First-principles data

Cu2 K1 Se4 Ta1 [Ama2, No. 40] / r2SCAN+rVV10 / largest Brillouin figure n⁷p²/ρv 1731 10⁻⁹ m² s/kg / change of the mean refractive index with pressure 55.91 10⁻³ per GPa / largest stress-optic coefficient 34.6 per TPa / largest acousto-optic figure of merit for longitudinal sound 183.37 10⁻¹⁵ s³/kg